According to r2SCAN+rVV10, ScTiRu2 in Fm-3m has a D_calc of 8.10 g/cm³, a formation energy ΔEcp relative to the most competing phases of -4 meV atom⁻¹, an atomization energy per atom of 6.33 eV/atom and a DOS at EF of 0.49 per eV per atom. According to r²SCAN, zircon-type YVO4 has a D_calc of 4.24 g/cm³, a formation energy ΔEcp relative to the most competing phases of -204 meV atom⁻¹ and an atomization energy per atom of 6.65 eV/atom. Measurements on YVO4 (I41/amd) find a density of 4.22 g/cm³ (298 K). At the r2SCAN+rVV10 level, Pb3I4Br2 in R-3m shows a D_calc of 5.93 g/cm³, a formation energy ΔEcp relative to the most competing phases of 15 meV atom⁻¹ and an atomization energy per atom of 2.81 eV/atom. According to r2SCAN+rVV10, CsNaBC3 in R-3m has a D_calc of 1.78 g/cm³, an atomization energy per atom of 5.19 eV/atom and a DOS at EF of 0.47 per eV per atom.